Calculated properties

With revPBE+D3(BJ), we obtain for Al3Ga2As5 (I-4m2, No. 119) ((001) in-plane biaxial strain of -1.6%) a direction-averaged hole mass mh (harmonic mean) of 0.197 m₀, a total energy per atom referenced to zero strain of 4.235 meV per atom and a mean in-plane normal stress in the tension-positive convention of -1.934 GPa.

With GGA-PBEsol, we obtain for InGa2P3 (P3m1, No. 156) ((0001) in-plane biaxial strain of -0.75%) a direction-averaged hole mass mh (harmonic mean) of 0.204 m₀.

With GLLB-SC, we obtain for Ca4NSbBr2 (I-4m2) (at 4 GPa) (remark: doubtful) a direction-averaged hole mass mh (harmonic mean) of 0.907 m₀.

Calculations on WTiO5 (Pm, No. 6) ((001) in-plane biaxial strain of -1%) with GGA-PBEsol yield a direction-averaged hole mass mh (harmonic mean) of 1.864 m₀, a total energy per atom referenced to zero strain of 3.499 meV per atom and a mean in-plane normal stress in the tension-positive convention of -4.377 GPa.